Calculations on ScCuTe2 (P-42_1m) with r2SCAN+D3(BJ) yield an average volume per atom of 24.6 Å³/atom.
With r2SCAN0, we obtain for Ba3BN3 (P4/mmm) an average volume per atom of 20.9 Å³/atom.